DFT results

## tetragonal CoZnTe₂ (P4̄m2), (001) biaxial strain, ε = -1.5%
DFT (PBEsol) results
length of lattice vector a: 4.099 angstrom
c: 5.996 angstrom
crystal density: 6.255 g/cm³
average nearest-neighbour interatomic distance: 2.509 angstrom
minimum distance from Zn to its nearest neighbors: 2.603 angstrom
maximum distance from Zn to its first-shell neighbors: 2.603 angstrom

## trigonal Ga₃AlAs₄ (P3m1), [0001] axis strained uniaxially by -0.75%
DFT (PBEsol) results
length of lattice vector a: 4.017 angstrom
c: 13.11 angstrom
crystal density: 4.858 g/cm³
average nearest-neighbour interatomic distance: 2.458 angstrom
minimum distance from Al to its nearest neighbors: 2.453 angstrom
maximum distance from Al to its first-shell neighbors: 2.460 angstrom

## monoclinic Sr₅V₂BiO₁₀ (Cm)
PBE+U results
length of lattice vector a: 7.822 angstrom
cell length b: 7.773 angstrom
c: 9.749 angstrom
β angle of the conventional unit cell: 113.6 °

## monoclinic GaAlO₃ (Cm), (001) biaxial strain, ε = +1%
DFT (PBEsol) results
length of lattice vector a: 12.16 angstrom
cell length b: 3.013 angstrom
c: 5.708 angstrom
crystal density: 4.737 g/cm³
average nearest-neighbour interatomic distance: 1.832 angstrom
minimum distance from Ga to its nearest neighbors: 1.821 angstrom

## Na2CoAlO4 (C2/m), -0.8% uniaxial strain along [001]
DFT (PBEsol) results
length of lattice vector a: 10.63 angstrom
cell length b: 2.883 angstrom
c: 4.924 angstrom
crystal density: 4.359 g/cm³
average nearest-neighbour interatomic distance: 2.016 angstrom
minimum distance from Co to its nearest neighbors: 1.932 angstrom

## B1 tantalum monocarbide, [111] axis strained uniaxially by -1%
DFT (PBEsol) results
length of lattice vector a: 4.436 angstrom
crystal density: 14.68 g/cm³
average nearest-neighbour interatomic distance: 2.218 angstrom
minimum distance from Ta to its nearest neighbors: 2.218 angstrom
maximum distance from Ta to its first-shell neighbors: 2.218 angstrom
average lateral strain: 0.296 %
experiment: unstrained TaC (B1 (NaCl type), Fm-3m): a = 4.453 Å; unstrained TaC (rock salt, Fm-3m): density = 14800 kg/m³

## Pb2Sn4Se3Te3 (P2/m), -2.4% biaxial strain in the (001) plane
DFT (PBEsol) results
length of lattice vector a: 7.352 angstrom
cell length b: 4.262 angstrom
c: 11.00 angstrom
crystal density: 7.272 g/cm³
average nearest-neighbour interatomic distance: 3.015 angstrom
minimum distance from Te to its nearest neighbors: 3.066 angstrom

## K8Cu3Co2O10 (Cm)
PBE+U results
length of lattice vector a: 10.02 angstrom
cell length b: 14.43 angstrom
c: 6.156 angstrom
β angle of the conventional unit cell: 114.4 °

## monoclinic BaCoCrF₇ (C2/c)
PBE+U results
length of lattice vector a: 9.509 angstrom
cell length b: 9.569 angstrom
c: 7.552 angstrom
β angle of the conventional unit cell: 123.5 °

## TiSi (Cmmm)
DFT (PBEsol) results
length of lattice vector a: 3.631 angstrom
cell length b: 4.101 angstrom
c: 3.787 angstrom
crystal density: 4.474 g/cm³
average nearest-neighbour interatomic distance: 2.623 angstrom
minimum nearest-neighbour distance for Ti: 2.623 angstrom
experiment: TiSi (orthorhombic, Pnma): density = 4.34 g/cm³ (printed as specific gravity)

## trigonal YInGa₂O₆ (P3̄m1), (0001) biaxial strain, ε = -1.5%
DFT (PBEsol) results
length of lattice vector a: 3.364 angstrom
c: 12.01 angstrom
crystal density: 6.198 g/cm³
average nearest-neighbour interatomic distance: 1.994 angstrom
minimum distance from Ga to its nearest neighbors: 1.933 angstrom
maximum distance from Ga to its first-shell neighbors: 1.951 angstrom

## orthorhombic TaTi₂C₃ (Immm)
DFT (PBE) results
length of lattice vector a: 3.106 angstrom
cell length b: 4.384 angstrom
c: 9.304 angstrom
crystal density: 8.199 g/cm³
average nearest-neighbour interatomic distance: 2.180 angstrom